compound	space group	method	result
La2MgIr2	C2/c	r2SCAN meta-GGA	nearest neighbours (Ir–Ir) 2.68 Å; nearest neighbours (Mg–Ir) 2.74 Å; nearest neighbours (La–Ir) 2.93 Å
SrPd	Pnma	r2SCAN meta-GGA	nearest neighbours (Pd–Pd) 2.76 Å; nearest neighbours (Sr–Pd) 3.19 Å
Eu₂BrClF₂	P4mm	r2SCAN meta-GGA	nearest neighbours (Eu–F) 2.49 Å; nearest neighbours (Eu–Cl) 3.10 Å; nearest neighbours (Eu–Br) 3.16 Å
Hf₄VRu₅	P4/mmm	r2SCAN meta-GGA	nearest neighbours (V–Ru) 2.68 Å; nearest neighbours (Hf–Ru) 2.77 Å
AlTe	Fmm2	r2SCAN+rVV10	nearest neighbours (Al–Al) 2.56 Å; nearest neighbours (Al–Te) 2.67 Å
Ag₂CoCl₆	P2₁/c	r2SCAN+U	nearest neighbours (Co–Cl) 2.38 Å; nearest neighbours (Ag–Cl) 2.45 Å
Ni₃CuO	Pm3̄m	r2SCAN meta-GGA	nearest neighbours (Ni–O) 1.87 Å; nearest neighbours (Ni–Cu) 2.65 Å
Na2Sr3NpO6	C2/m	r2SCAN meta-GGA	nearest neighbours (Np–O) 2.28 Å; nearest neighbours (Sr–O) 2.46 Å; nearest neighbours (Na–O) 2.54 Å
Cs₄SrPu₃O₁₂	Im3̄m	r2SCAN meta-GGA	nearest neighbours (Pu–O) 1.89 Å; nearest neighbours (Sr–O) 2.53 Å; nearest neighbours (Cs–O) 3.13 Å
SrScInCl₆	P3̄1c	r2SCAN+rVV10	nearest neighbours (Sc–Cl) 2.50 Å; nearest neighbours (Sr–Cl) 2.88 Å; nearest neighbours (In–Cl) 3.13 Å
Ca₂PtSi₃	Fmmm	r2SCAN meta-GGA	nearest neighbours (Pt–Si) 2.35 Å; nearest neighbours (Si–Si) 2.35 Å; nearest neighbours (Ca–Pt) 3.17 Å; nearest neighbours (Ca–Si) 3.17 Å
Ce₂Ti₂SiO₉	C2/m	r2SCAN+U	nearest neighbours (Si–O) 1.59 Å; nearest neighbours (Ti–O) 1.88 Å; nearest neighbours (Ce–O) 2.24 Å
HfCo₂Sn₂	Pmmn	r2SCAN meta-GGA	nearest neighbours (Co–Sn) 2.61 Å; nearest neighbours (Hf–Co) 2.63 Å
SrMnIn4	Cmcm	r2SCAN meta-GGA	nearest neighbours (Mn–In) 2.75 Å; nearest neighbours (In–In) 2.95 Å; nearest neighbours (Sr–In) 3.35 Å
Sr₂Pd₄Sb₃As	P4̄m2	r2SCAN meta-GGA	nearest neighbours (Pd–As) 2.64 Å; nearest neighbours (Pd–Sb) 2.64 Å; nearest neighbours (Sr–Sb) 3.50 Å
Cs₂GeS₃	C2/m	r2SCAN+rVV10	nearest neighbours (Ge–S) 2.16 Å; nearest neighbours (Cs–S) 3.41 Å
Ca₂Cd₂Sb₃	C2/m	r2SCAN+rVV10	nearest neighbours (Cd–Sb) 2.84 Å; nearest neighbours (Sb–Sb) 2.85 Å; nearest neighbours (Ca–Sb) 3.16 Å
Na₂CeCdO₄	P2/m	r2SCAN meta-GGA	nearest neighbours (Ce–O) 2.21 Å; nearest neighbours (Cd–O) 2.36 Å; nearest neighbours (Na–O) 2.37 Å
Ta4NiB	P4/mcc	r2SCAN meta-GGA	nearest neighbours (B–B) 2.43 Å; nearest neighbours (Ni–Ni) 2.43 Å; nearest neighbours (Ta–B) 2.47 Å
Y6AlSe3	P21/m	r2SCAN+rVV10	nearest neighbours (Y–Se) 2.78 Å; nearest neighbours (Y–Al) 3.07 Å
LaZnAl₆	P4/mmm	r2SCAN meta-GGA	nearest neighbours (Al–Al) 2.52 Å; nearest neighbours (Zn–Al) 2.62 Å; nearest neighbours (La–Al) 3.42 Å
Cu₃Co₉O₁₆	C222	r2SCAN+U	nearest neighbours (Co–O) 1.89 Å; nearest neighbours (Cu–O) 1.93 Å
NaCrPuO₆	P2₁/c	r2SCAN meta-GGA	nearest neighbours (Cr–O) 1.64 Å; nearest neighbours (Pu–O) 1.79 Å; nearest neighbours (Na–O) 2.40 Å
Sc₂CoNiGa₁₀	P4/mmm	r2SCAN meta-GGA	nearest neighbours (Co–Ga) 2.43 Å; nearest neighbours (Ni–Ga) 2.44 Å; nearest neighbours (Ga–Ga) 2.57 Å; nearest neighbours (Sc–Ga) 2.85 Å